Within DD-PBE0, O vacancy in amorphous In–Si–Zn–O with a cation ratio In:Si:Zn of 3:1:2 (remark: a learned potential made the glass; leaves out levels buried in the valence band; some of its traps are shallow in r2SCAN, and may ionise in a larger cell) is found to have a σ of the occupied KS defect level over sites, charge 0 of 0.40 eV.
O vacancy in amorphous In–Al–Zn–O with a cation ratio In:Al:Zn of 3:1:2 was studied in r²SCAN (remark: a learned potential made the glass; probably too shallow; leaves out levels buried in the valence band; some of its traps are shallow in r2SCAN, and may ionise in a larger cell), where its σ of the occupied KS defect level over sites, charge 0 equals 0.39 eV.
amorphous tin zinc oxide (Sn:Zn = 2:1 in atomic ratio) with interstitial hydrogen was studied in DD-PBE0 (remark: a learned potential made the glass; not checked against measurements; leaves out levels buried in the valence band; some of its traps are shallow in r2SCAN, and may ionise in a larger cell), where its SD of the filled KS defect eigenvalue over sites, q = -1, OH plus trapped electron pair equals 0.65 eV.